| crystal | system | functional | remark | result |
|---|---|---|---|---|
| gaseous SiEt3Cl | name: chlorotriethylsilane | G0W0@ωB97X-D3(BJ)//ωB97X-D3(BJ) | - | negative of the energy of occupied level 13 relative to vacuum, counted from the highest, degenerate levels grouped 16.4 eV |
| gaseous W(CO)5(SMe2) | name: pentacarbonyl(dimethyl sulfide)tungsten | G0W0@ωB97X-D3(BJ)//ωB97X-D3(BJ) | not checked against measurements | negative of the energy of occupied level 13 relative to vacuum, counted from the highest, degenerate levels grouped 15.3 eV; negative of the energy of occupied level 14 relative to vacuum, counted from the highest, degenerate levels grouped 15.7 eV; negative of the energy of occupied level 15 relative to vacuum, counted from the highest, degenerate levels grouped 15.7 eV; negative of the energy of occupied level 16 relative to vacuum, counted from the highest, degenerate levels grouped 16.0 eV; negative of the energy of occupied level 17 relative to vacuum, counted from the highest, degenerate levels grouped 16.2 eV; negative of the energy of occupied level 18 relative to vacuum, counted from the highest, degenerate levels grouped 16.4 eV |
| gaseous Ni(MeCp)(OH) | name: hydroxo(methylcyclopentadienyl)nickel | G0W0@ωB97X-D3(BJ)//ωB97X-D3(BJ) | not checked against measurements | negative of the energy of occupied level 13 relative to vacuum, counted from the highest, degenerate levels grouped 13.0 eV; negative of the energy of occupied level 14 relative to vacuum, counted from the highest, degenerate levels grouped 13.0 eV; negative of the energy of occupied level 15 relative to vacuum, counted from the highest, degenerate levels grouped 13.1 eV; negative of the energy of occupied level 16 relative to vacuum, counted from the highest, degenerate levels grouped 13.5 eV; negative of the energy of occupied level 17 relative to vacuum, counted from the highest, degenerate levels grouped 13.7 eV; negative of the energy of occupied level 18 relative to vacuum, counted from the highest, degenerate levels grouped 13.9 eV |
| gaseous Ga(NMe2)2 | name: bis(dimethylamido)gallium | G0W0@ωB97X-D3(BJ)//ωB97X-D3(BJ) | not checked against measurements | negative of the energy of occupied level 13 relative to vacuum, counted from the highest, degenerate levels grouped 16.4 eV; negative of the energy of occupied level 14 relative to vacuum, counted from the highest, degenerate levels grouped 19.8 eV; negative of the energy of occupied level 15 relative to vacuum, counted from the highest, degenerate levels grouped 20.1 eV; negative of the energy of occupied level 16 relative to vacuum, counted from the highest, degenerate levels grouped 22.6 eV; negative of the energy of occupied level 17 relative to vacuum, counted from the highest, degenerate levels grouped 22.7 eV; negative of the energy of occupied level 18 relative to vacuum, counted from the highest, degenerate levels grouped 25.4 eV |
| gaseous TiCl3(OCH2CF3) | name: trichloro(2,2,2-trifluoroethoxo)titanium | G0W0@ωB97X-D3(BJ)//ωB97X-D3(BJ) | not checked against measurements | negative of the energy of occupied level 13 relative to vacuum, counted from the highest, degenerate levels grouped 17.6 eV; negative of the energy of occupied level 14 relative to vacuum, counted from the highest, degenerate levels grouped 17.6 eV; negative of the energy of occupied level 15 relative to vacuum, counted from the highest, degenerate levels grouped 19.8 eV; negative of the energy of occupied level 16 relative to vacuum, counted from the highest, degenerate levels grouped 20.8 eV; negative of the energy of occupied level 17 relative to vacuum, counted from the highest, degenerate levels grouped 23.0 eV; negative of the energy of occupied level 18 relative to vacuum, counted from the highest, degenerate levels grouped 24.7 eV |
| gaseous Fe(PF3)2 | name: bis(trifluorophosphine)iron | G0W0@ωB97X-D3(BJ)//ωB97X-D3(BJ) | not checked against measurements | negative of the energy of occupied level 13 relative to vacuum, counted from the highest, degenerate levels grouped 17.9 eV; negative of the energy of occupied level 14 relative to vacuum, counted from the highest, degenerate levels grouped 18.4 eV; negative of the energy of occupied level 15 relative to vacuum, counted from the highest, degenerate levels grouped 18.9 eV; negative of the energy of occupied level 16 relative to vacuum, counted from the highest, degenerate levels grouped 22.1 eV; negative of the energy of occupied level 17 relative to vacuum, counted from the highest, degenerate levels grouped 37.7 eV; negative of the energy of occupied level 18 relative to vacuum, counted from the highest, degenerate levels grouped 39.2 eV |
| gaseous Ir(CO)(PMe3) | name: carbonyl(trimethylphosphine)iridium | G0W0@ωB97X-D3(BJ)//ωB97X-D3(BJ) | not checked against measurements | negative of the energy of occupied level 13 relative to vacuum, counted from the highest, degenerate levels grouped 15.4 eV; negative of the energy of occupied level 14 relative to vacuum, counted from the highest, degenerate levels grouped 15.9 eV; negative of the energy of occupied level 15 relative to vacuum, counted from the highest, degenerate levels grouped 18.0 eV; negative of the energy of occupied level 16 relative to vacuum, counted from the highest, degenerate levels grouped 18.5 eV; negative of the energy of occupied level 17 relative to vacuum, counted from the highest, degenerate levels grouped 23.0 eV; negative of the energy of occupied level 18 relative to vacuum, counted from the highest, degenerate levels grouped 24.9 eV |
| gaseous TiCl4(py) | name: tetrachloro(pyridine)titanium | G0W0@ωB97X-D3(BJ)//ωB97X-D3(BJ) | not checked against measurements | negative of the energy of occupied level 13 relative to vacuum, counted from the highest, degenerate levels grouped 13.9 eV; negative of the energy of occupied level 14 relative to vacuum, counted from the highest, degenerate levels grouped 14.8 eV; negative of the energy of occupied level 15 relative to vacuum, counted from the highest, degenerate levels grouped 15.4 eV; negative of the energy of occupied level 16 relative to vacuum, counted from the highest, degenerate levels grouped 15.8 eV; negative of the energy of occupied level 17 relative to vacuum, counted from the highest, degenerate levels grouped 17.0 eV; negative of the energy of occupied level 18 relative to vacuum, counted from the highest, degenerate levels grouped 17.1 eV |
| gaseous NbCl4(OiPr) | name: tetrachloro(isopropoxo)niobium | G0W0@ωB97X-D3(BJ)//ωB97X-D3(BJ) | not checked against measurements | negative of the energy of occupied level 13 relative to vacuum, counted from the highest, degenerate levels grouped 15.8 eV; negative of the energy of occupied level 14 relative to vacuum, counted from the highest, degenerate levels grouped 16.4 eV; negative of the energy of occupied level 15 relative to vacuum, counted from the highest, degenerate levels grouped 17.5 eV; negative of the energy of occupied level 16 relative to vacuum, counted from the highest, degenerate levels grouped 20.2 eV; negative of the energy of occupied level 17 relative to vacuum, counted from the highest, degenerate levels grouped 23.2 eV; negative of the energy of occupied level 18 relative to vacuum, counted from the highest, degenerate levels grouped 24.3 eV |
| gaseous MoF5Cl | name: chloropentafluoromolybdenum | G0W0@ωB97X-D3(BJ)//ωB97X-D3(BJ) | not checked against measurements | negative of the energy of occupied level 13 relative to vacuum, counted from the highest, degenerate levels grouped 37.7 eV |
| gaseous Pt(OH)(acac) | name: (acetylacetonato)(hydroxo)platinum | G0W0@ωB97X-D3(BJ)//ωB97X-D3(BJ) | not checked against measurements | negative of the energy of occupied level 13 relative to vacuum, counted from the highest, degenerate levels grouped 14.7 eV; negative of the energy of occupied level 14 relative to vacuum, counted from the highest, degenerate levels grouped 15.1 eV; negative of the energy of occupied level 15 relative to vacuum, counted from the highest, degenerate levels grouped 15.4 eV; negative of the energy of occupied level 16 relative to vacuum, counted from the highest, degenerate levels grouped 15.5 eV; negative of the energy of occupied level 17 relative to vacuum, counted from the highest, degenerate levels grouped 15.7 eV; negative of the energy of occupied level 18 relative to vacuum, counted from the highest, degenerate levels grouped 16.8 eV |
| gaseous Hf(NH2)3(NMe2) | name: triamido(dimethylamido)hafnium | G0W0@ωB97X-D3(BJ)//ωB97X-D3(BJ) | not checked against measurements | negative of the energy of occupied level 13 relative to vacuum, counted from the highest, degenerate levels grouped 19.7 eV; negative of the energy of occupied level 14 relative to vacuum, counted from the highest, degenerate levels grouped 22.7 eV; negative of the energy of occupied level 15 relative to vacuum, counted from the highest, degenerate levels grouped 25.2 eV; negative of the energy of occupied level 16 relative to vacuum, counted from the highest, degenerate levels grouped 26.9 eV; negative of the energy of occupied level 17 relative to vacuum, counted from the highest, degenerate levels grouped 39.5 eV |
| gaseous SiBrI2 | name: bromodiiodosilyl radical | G0W0@ωB97X-D3(BJ)//ωB97X-D3(BJ) | not checked against measurements | negative of the energy of occupied level 13 relative to vacuum, counted from the highest, degenerate levels grouped 16.1 eV; negative of the energy of occupied level 14 relative to vacuum, counted from the highest, degenerate levels grouped 16.6 eV; negative of the energy of occupied level 15 relative to vacuum, counted from the highest, degenerate levels grouped 21.4 eV; negative of the energy of occupied level 16 relative to vacuum, counted from the highest, degenerate levels grouped 22.1 eV; negative of the energy of occupied level 17 relative to vacuum, counted from the highest, degenerate levels grouped 24.7 eV |
| gaseous MoCp2(NH2)2 | name: diamidobis(cyclopentadienyl)molybdenum | G0W0@ωB97X-D3(BJ)//ωB97X-D3(BJ) | not checked against measurements | negative of the energy of occupied level 13 relative to vacuum, counted from the highest, degenerate levels grouped 14.0 eV; negative of the energy of occupied level 14 relative to vacuum, counted from the highest, degenerate levels grouped 15.1 eV; negative of the energy of occupied level 15 relative to vacuum, counted from the highest, degenerate levels grouped 17.6 eV; negative of the energy of occupied level 16 relative to vacuum, counted from the highest, degenerate levels grouped 17.9 eV; negative of the energy of occupied level 17 relative to vacuum, counted from the highest, degenerate levels grouped 18.4 eV; negative of the energy of occupied level 18 relative to vacuum, counted from the highest, degenerate levels grouped 22.6 eV |
| gaseous ZrF4(OMe2) | name: (dimethyl ether)tetrafluorozirconium | G0W0@ωB97X-D3(BJ)//ωB97X-D3(BJ) | not checked against measurements | negative of the energy of occupied level 13 relative to vacuum, counted from the highest, degenerate levels grouped 24.8 eV; negative of the energy of occupied level 14 relative to vacuum, counted from the highest, degenerate levels grouped 34.1 eV; negative of the energy of occupied level 15 relative to vacuum, counted from the highest, degenerate levels grouped 34.8 eV; negative of the energy of occupied level 16 relative to vacuum, counted from the highest, degenerate levels grouped 35.8 eV; negative of the energy of occupied level 17 relative to vacuum, counted from the highest, degenerate levels grouped 39.9 eV |
| gaseous MoCl3Br | name: bromotrichloromolybdenum | G0W0@ωB97X-D3(BJ)//ωB97X-D3(BJ) | not checked against measurements | negative of the energy of occupied level 13 relative to vacuum, counted from the highest, degenerate levels grouped 25.2 eV |